DFT results

MgSn2O5 (Cmcm, #63); G0W0@r²SCAN, before the exciton; theoretical fundamental gap from G0W0 without electron–hole interaction: 4.39 eV
InSiTe3 (P-31m, #162); G0W0@r²SCAN, before the exciton; theoretical fundamental gap from G0W0 without electron–hole interaction: 1.07 eV
ZnBeTe2 (I-42d); G0W0@r²SCAN, before the exciton; theoretical fundamental gap from G0W0 without electron–hole interaction: 3.16 eV
α-LiAlO2 (R-3m); G0W0@r²SCAN, before the exciton; theoretical fundamental gap from G0W0 without electron–hole interaction: 10.10 eV